DFT results

According to r2SCAN, scandium oxysulphide (space group P63/mmc, No. 194) has a Sc c-axis RMS displacement at 298 K of 0.065 Å, a Sc RMS displacement ⊥ c at 298 K of 0.064 Å, an O c-axis RMS displacement at 298 K of 0.069 Å, an O RMS displacement ⊥ c at 298 K of 0.072 Å, a S c-axis RMS displacement at 298 K of 0.068 Å and a S RMS displacement ⊥ c at 298 K of 0.069 Å.
According to r2SCAN+U, orthorhombic yttrium manganate (space group Pnma, No. 62) has an Y a-axis RMS displacement at 298 K of 0.064 Å, a r.m.s. amplitude of vibration of yttrium parallel to the b axis at 298 K of 0.070 Å, an Y c-axis RMS displacement at 298 K of 0.069 Å, a Mn a-axis RMS displacement at 298 K of 0.069 Å, a r.m.s. amplitude of vibration of manganese parallel to the b axis at 298 K of 0.059 Å and a Mn c-axis RMS displacement at 298 K of 0.060 Å.
According to r2SCAN, Tb2Cu(SO4)2(TeO3)2 (space group P-1) has a Tb a-axis RMS displacement at 298 K of 0.078 Å, a r.m.s. amplitude of vibration of terbium parallel to the b axis at 298 K of 0.075 Å, a Tb c-axis RMS displacement at 298 K of 0.080 Å, a Cu a-axis RMS displacement at 298 K of 0.073 Å, a r.m.s. amplitude of vibration of copper parallel to the b axis at 298 K of 0.098 Å and a Cu c-axis RMS displacement at 298 K of 0.091 Å.
At the r2SCAN level, Na2Mg2RuH8 (space group Pbam) shows a Na a-axis RMS displacement at 298 K of 0.121 Å, a r.m.s. amplitude of vibration of sodium parallel to the b axis at 298 K of 0.117 Å, a Na c-axis RMS displacement at 298 K of 0.177 Å, a Mg a-axis RMS displacement at 298 K of 0.111 Å, a r.m.s. amplitude of vibration of magnesium parallel to the b axis at 298 K of 0.091 Å and a Mg c-axis RMS displacement at 298 K of 0.092 Å.
At the r2SCAN level, LaKO2 (space group R-3m, No. 166) shows a K c-axis RMS displacement at 298 K of 0.108 Å, a K RMS displacement ⊥ c at 298 K of 0.131 Å, a La c-axis RMS displacement at 298 K of 0.097 Å, a La RMS displacement ⊥ c at 298 K of 0.068 Å, an O c-axis RMS displacement at 298 K of 0.100 Å and an O RMS displacement ⊥ c at 298 K of 0.094 Å.
At the r2SCAN level, Zn2SiSe4 (space group I-42m, No. 121) shows a Zn c-axis RMS displacement at 298 K of 0.117 Å, a Zn RMS displacement ⊥ c at 298 K of 0.112 Å, a Si c-axis RMS displacement at 298 K of 0.088 Å, a Si RMS displacement ⊥ c at 298 K of 0.098 Å, a Se c-axis RMS displacement at 298 K of 0.105 Å and a Se RMS displacement ⊥ c at 298 K of 0.099 Å.
At the r2SCAN level, Sc2Cu2O5 (space group Pna21, No. 33) shows a Cu a-axis RMS displacement at 298 K of 0.068 Å, a r.m.s. amplitude of vibration of copper parallel to the b axis at 298 K of 0.096 Å, a Cu c-axis RMS displacement at 298 K of 0.067 Å, a Sc a-axis RMS displacement at 298 K of 0.070 Å, a r.m.s. amplitude of vibration of scandium parallel to the b axis at 298 K of 0.065 Å and a Sc c-axis RMS displacement at 298 K of 0.071 Å.
According to r2SCAN, CuGdS2 (space group P21/c, No. 14) has a S a-axis RMS displacement at 298 K of 0.086 Å, a r.m.s. amplitude of vibration of sulfur parallel to the b axis at 298 K of 0.081 Å and a S c-axis RMS displacement at 298 K of 0.084 Å.
At the r2SCAN+rVV10 level, C4H8Cl2NpO3 (space group C2/c, No. 15) shows a C a-axis RMS displacement at 298 K of 0.176 Å, a r.m.s. amplitude of vibration of carbon parallel to the b axis at 298 K of 0.155 Å, a C c-axis RMS displacement at 298 K of 0.210 Å, an O a-axis RMS displacement at 298 K of 0.150 Å, a r.m.s. amplitude of vibration of oxygen parallel to the b axis at 298 K of 0.172 Å and an O c-axis RMS displacement at 298 K of 0.164 Å.
At the r2SCAN level, BaH2TeO2F4 (space group Pmn21) shows a Te a-axis RMS displacement at 298 K of 0.103 Å, a r.m.s. amplitude of vibration of tellurium parallel to the b axis at 298 K of 0.111 Å, a Te c-axis RMS displacement at 298 K of 0.106 Å, an O a-axis RMS displacement at 298 K of 0.110 Å, a r.m.s. amplitude of vibration of oxygen parallel to the b axis at 298 K of 0.132 Å and an O c-axis RMS displacement at 298 K of 0.130 Å.
According to r2SCAN+U, Mn3NiCu2O8 (space group R-3m, No. 166) has an O c-axis RMS displacement at 298 K of 0.074 Å and an O RMS displacement ⊥ c at 298 K of 0.077 Å.
At the r2SCAN level, BeLi2Cl4 (space group Pnma, No. 62) shows a Li a-axis RMS displacement at 298 K of 0.178 Å, a r.m.s. amplitude of vibration of lithium parallel to the b axis at 298 K of 0.183 Å, a Li c-axis RMS displacement at 298 K of 0.180 Å, a Be a-axis RMS displacement at 298 K of 0.126 Å, a r.m.s. amplitude of vibration of beryllium parallel to the b axis at 298 K of 0.128 Å and a Be c-axis RMS displacement at 298 K of 0.108 Å.